Calculated properties

According to DFT-r2SCAN, an O atom (bonded to 1 In and 2 Ga; to 1 In, 2 Ga and 1 Zn without the defect; 2.92 Å from the defect) at interstitial H (charge -1; as H on metal; nearest metals Zn at 1.6 Å, Ga at 2.4 Å, Ga at 2.6 Å, Zn at 3.3 Å and Zn at 3.4 Å) in melt-quenched amorphous InGaZnO4 (quench rate 270 K/ps) (remark: not checked against measurements; a learned potential made the glass; usually not the lowest form at this charge; includes a lasting rearrangement of the glass; without the cell's charged background, about 0.2 eV higher per unit of positive charge; with the core hole its sign may differ) has an initial-state oxygen 1s core-electron binding energy minus its mean value in the film without defects of 0.01 eV and a ΔEB(O 1s, initial state) with respect to the same site in the defect-free cell of -0.40 eV.